{"formula": "a Si vacancy with added 2 H near the interface of Si4O5N2 on Si(001)", "case": "1.0 Å into the Si from interface 1", "xc": "HISS", "remark": "one site in one model; includes a wider rearrangement of the stack; not checked against measurements", "defect passivation energy with chemical potentials set by H₂ molecules (Fermi energy at Si midgap, negative if exothermic) [eV]": -2.26}
{"formula": "O on C's site with added H near the interface of nitrided SiO2 on the polar faces of 4H-SiC", "case": "Si-face 4H-SiC(0001)/nitrided SiO₂ interface 1, 3.3 Å on the 4H-SiC side", "xc": "HSE06", "remark": "one site in one model; not checked against measurements", "passivation energy (negative if exothermic) relative to molecular H₂, for EF at the 4H-SiC mid-gap [eV]": 0.23}
{"formula": "Si dangling bond (backed by two Si and one Ge) with added H near the interface of SiO2 on Si0.5Ge0.5(001) strained to Si", "case": "distance from interface 2 into the Si₀.₅Ge₀.₅: 0.8 Å", "xc": "HSE06", "remark": "one site in one model; a lower structure may be missing; this method missed its lab check", "energy change upon passivation, with atoms supplied by or released as H₂ molecules and the Fermi energy at the center of the Si₀.₅Ge₀.₅ bandgap (negative when exothermic) [eV]": -1.11}
{"formula": "O vacancy with 2 added H atoms near the monoclinic HfO₂(001)/amorphous SiO₂ interface", "case": "6.2 angstroms inside the SiO₂ (amorphous) from interface 1", "xc": "HSE06", "remark": "one site in one model; includes a wider rearrangement of the stack; the passivant doesn't stay bonded at the defect; an unsure charge correction; not checked against measurements", "passivation reaction energy (negative if exothermic) exchanging atoms with H2 molecules (Fermi level at mid-gap of monoclinic HfO2) [eV]": 0.36}
{"formula": "dangling bond on oxygen bridging two hafnium atoms, with hydrogen introduced, near the interface of an amorphous HfO₂ film on a single layer of WS₂", "case": "1.2 angstroms inside the HfO₂ (amorphous) from interface 2", "xc": "r²SCAN+rVV10", "remark": "one site in one model; a lower structure may be missing; not checked against measurements", "reaction energy for passivation exchanging atoms with gas-phase H₂, Fermi level at mid-gap of monolayer WS₂, exothermic negative [eV]": -1.35}
{"formula": "Si on Ga's site with added H near the interface of Al2SiO5 on GaN(0001)", "case": "depth 3.5 Å in the GaN, Ga-polar (0001) face against Al₂SiO₅, interface 1", "xc": "HSE06", "remark": "one site in one model; the passivant doesn't stay bonded at the defect; not checked against measurements", "energy change upon passivation, with atoms supplied by or released as H₂ molecules and the Fermi energy at the center of the GaN bandgap (negative when exothermic) [eV]": 1.12}
{"formula": "C on O's site with added H near the interface of amorphous Al2O3 on amorphous InGaZnO4", "case": "2.8 Å into the amorphous InGaZnO4 from interface 1", "xc": "HSE06", "remark": "one site in one model; includes a wider rearrangement of the stack; an unsure charge correction; the passivant doesn't stay bonded at the defect; its depth differs with its charge; not checked against measurements", "reaction energy of passivation with H₂ as the atomic reservoir, EF at midgap of amorphous InGaZnO₄ (negative if exothermic) [eV]": -1.64}
{"formula": "C_O + H near the interface of amorphous Al₂O₃ on amorphous InGaZn₄O₇", "case": "6.6 angstroms inside the InGaZn₄O₇ (amorphous) from interface 1", "xc": "r2SCAN", "remark": "one site in one model; a nearby site is lower; a lower state of another sort isn't counted; includes a wider rearrangement of the stack; an unsure charge correction; the passivant doesn't stay bonded at the defect; its depth differs with its charge; not checked against measurements", "reaction energy of passivation with H₂ as the atomic reservoir, EF at midgap of amorphous InGaZn₄O₇ (negative if exothermic) [eV]": -1.13}
{"formula": "Si dangling bond (backed by three Si) with added H near the interface of HfO2/SiO2 on Si(001)", "case": "depth 0.7 Å in the Si, lower (001) face against SiO₂, interface 4", "xc": "r2SCAN", "remark": "one site in one model; a lower structure may be missing; the same calculation in HSE06 missed its lab check", "defect passivation energy with chemical potentials set by H₂ molecules (Fermi energy at Si midgap, negative if exothermic) [eV]": -0.99}
{"formula": "an O vacancy with added 2 H near the interface of amorphous La2O3 on amorphous SiO2", "case": "6.0 Å into the amorphous SiO2 from interface 1", "xc": "r2SCAN", "remark": "one site in one model; not checked against measurements", "reaction energy of passivation with H₂ as the atomic reservoir, EF at midgap of amorphous La₂O₃ (negative if exothermic) [eV]": -1.26}
{"formula": "V_O carrying 2 extra H atoms near the Al₂O₃/GaN(0001) heterointerface", "case": "1.1 Å from the Ga-face GaN (0001) interface (interface 1) into the amorphous Al₂O₃", "xc": "HISS", "remark": "one site in one model; includes a wider rearrangement of the stack; a lower structure may be missing; not checked against measurements", "energy change upon passivation, with atoms supplied by or released as H₂ molecules and the Fermi energy at the center of the GaN bandgap (negative when exothermic) [eV]": -0.44}
{"formula": "V_N–H pair near the Al₂O₃/Al₀.₂₅Ga₀.₇₅N(0001) heterointerface", "case": "depth 1.5 Å in the Al₀.₂₅Ga₀.₇₅N, Ga-polar (0001) face against Al₂O₃, interface 1", "xc": "HSE06", "remark": "one site in one model; the defect moves or rebonds away from this site; includes a wider rearrangement of the stack; an unsure charge correction; the passivant doesn't stay bonded at the defect; its depth differs with its charge; not checked against measurements", "energy change upon passivation, with atoms supplied by or released as H₂ molecules and the Fermi energy at the center of the Al₀.₂₅Ga₀.₇₅N bandgap (negative when exothermic) [eV]": 0.89}
{"formula": "N on Si's site with added H near the interface of pseudomorphic Si0.5Ge0.5 on Si(001)", "case": "3.1 Å from interface 1 on the Si side", "xc": "HSE06", "remark": "one site in one model; not checked against measurements", "energy change upon passivation, with atoms supplied by or released as H₂ molecules and the Fermi energy at the center of the Si₀.₅Ge₀.₅ bandgap (negative when exothermic) [eV]": -0.66}
{"formula": "N vacancy with 2 H atoms added near the interface between Si₃N₄ and Si(001)", "case": "2.1 angstroms inside the Si₃N₄ (amorphous) from interface 1", "xc": "HISS", "remark": "one site in one model; the defect moves or rebonds away from this site; includes a wider rearrangement of the stack; not checked against measurements", "defect passivation energy with chemical potentials set by H₂ molecules (Fermi energy at Si midgap, negative if exothermic) [eV]": -0.93}
{"formula": "O-deficient site (V_O) with added H close to the a-HfO₂/a-In₂O₃ interface", "case": "2.0 angstroms inside the HfO₂ (amorphous) from interface 1", "xc": "HISS", "remark": "one site in one model; includes a wider rearrangement of the stack; a lower structure may be missing; the passivant doesn't stay bonded at the defect; not checked against measurements", "reaction energy of passivation with H₂ as the atomic reservoir, EF at midgap of amorphous In₂O₃ (negative if exothermic) [eV]": -2.26}
{"formula": "Ga vacancy with added 3 H near the interface of SiO2 on the polar faces of GaN", "case": "depth 3.3 Å in the GaN, Ga-polar (0001) face against SiO₂, interface 1", "xc": "HISS", "remark": "one site in one model; not checked against measurements", "energy change upon passivation, with atoms supplied by or released as H₂ molecules and the Fermi energy at the center of the GaN bandgap (negative when exothermic) [eV]": -6.85}
{"formula": "Si vacancy with added H near the interface of SiO2 on Si(001) (model 3)", "case": "3.4 Å from interface 1 on the Si side", "xc": "HSE06", "remark": "one site in one model; a nearby site is lower; a lower state of another sort isn't counted; includes a wider rearrangement of the stack; its rebonding leaves an atom further out short of a bond; not checked against measurements", "defect passivation energy with chemical potentials set by H₂ molecules (Fermi energy at Si midgap, negative if exothermic) [eV]": -0.60}
{"formula": "S on Si's site with added H near the interface of SiO2 on Si0.75Ge0.25(001) strained to Si", "case": "distance from interface 1 into the Si₀.₇₅Ge₀.₂₅: 3.9 Å", "xc": "HISS", "remark": "one site in one model; not checked against measurements", "energy change upon passivation, with atoms supplied by or released as H₂ molecules and the Fermi energy at the center of the Si₀.₇₅Ge₀.₂₅ bandgap (negative when exothermic) [eV]": -0.66}